DFT results

amorphous 1:4:1 indium-gallium-zinc oxide, Ga atom (bonded to 4 O; 4.00 Å from the defect) at an O vacancy with one H 2.5 Å away (charge +1; as H on metal; the missing O was bonded to 3 Ga; the metals nearest to the vacant site are Ga at 1.8 Å, Ga at 2.2 Å, Ga at 2.3 Å, Zn at 2.8 Å and Ga at 3.1 Å) by DFT-r2SCAN (remark: not checked against measurements; a learned potential made the glass; without the cell's charged background, about 0.2 eV higher per unit of positive charge; with the core hole its sign may differ) -> initial-state chemical shift of the Ga 1s binding energy from its mean in the defect-free film 0.25 eV, initial-state Ga 1s core-level binding energy shift relative to the same atom in the defect-free structure -0.21 eV
amorphous Ga-Zn oxide (Ga:Zn = 5:1), Ga atom (bonded to 5 O; to 4 O without the defect; 2.35 Å from the defect) at interstitial H (charge +1; as a hydroxyl; nearest metals Ga at 2.3 Å, Ga at 2.4 Å, Ga at 2.7 Å, Ga at 2.9 Å and Ga at 3.1 Å) by DFT-r2SCAN (remark: not checked against measurements; a learned potential made the glass; without the cell's charged background, about 0.2 eV higher per unit of positive charge; with the core hole its sign may differ) -> initial-state chemical shift of the Ga 1s binding energy from its mean in the defect-free film -0.13 eV, initial-state Ga 1s core-level binding energy shift relative to the same atom in the defect-free structure 0.34 eV
a-GaZnO (Ga:Zn = 2:1), Ga atom (bonded to 4 O; 3.64 Å from the defect) at interstitial H (charge +1; as a hydroxyl; nearest metals Ga at 2.4 Å, Zn at 2.5 Å, Ga at 2.6 Å, Ga at 3.0 Å and Ga at 3.1 Å) by DFT-r2SCAN (remark: not checked against measurements; a learned potential made the glass; without the cell's charged background, about 0.2 eV higher per unit of positive charge; with the core hole its sign may differ) -> initial-state chemical shift of the Ga 1s binding energy from its mean in the defect-free film -0.05 eV, initial-state Ga 1s core-level binding energy shift relative to the same atom in the defect-free structure 0.10 eV
Ga<sub>2</sub>O<sub>3</sub> (amorphous), Ga atom (bonded to 5 O; 3.83 Å from the defect) at interstitial H (charge -1; as H on metal; nearest metals Ga at 1.6 Å, Ga at 2.8 Å, Ga at 2.9 Å, Ga at 3.0 Å and Ga at 3.2 Å) by DFT-r2SCAN (remark: not checked against measurements; a learned potential made the glass; usually not the lowest form at this charge; without the cell's charged background, about 0.2 eV higher per unit of positive charge; with the core hole its sign may differ) -> initial-state chemical shift of the Ga 1s binding energy from its mean in the defect-free film 0.09 eV, initial-state Ga 1s core-level binding energy shift relative to the same atom in the defect-free structure -0.07 eV
a-InGaO (In:Ga = 1:5), Ga atom (neighbours O at 1.82, 1.86, 1.87 and 1.93 Å; nearest metal Ga at 2.88 Å; 2.46 Å from the defect) at interstitial H (charge +1; as a hydroxyl; nearest metals Ga at 2.5 Å, In at 2.6 Å, Ga at 2.6 Å, Ga at 2.7 Å and In at 2.8 Å) by DFT-r2SCAN (remark: not checked against measurements; a learned potential made the glass; without the cell's charged background, about 0.2 eV higher per unit of positive charge; with the core hole its sign may differ) -> initial-state chemical shift of the Ga 1s binding energy from its mean in the defect-free film 0.91 eV, initial-state Ga 1s core-level binding energy shift relative to the same atom in the defect-free structure 0.57 eV